Calculated properties

* GaTe, two-dimensional (2D) nanosheet: PBE in-plane ⟨Y2D⟩ 54.25 N/m
* MnPtAs (P6̄2m, no. 189), (0001)-layered antiferromagnetic order: PBE density of states within about 0.4 eV of the Fermi energy 0.533 states/eV per atom, maximum atom-resolved spin moment 3.677 μB, ΔE vs. FM start 5.72 meV per Mn atom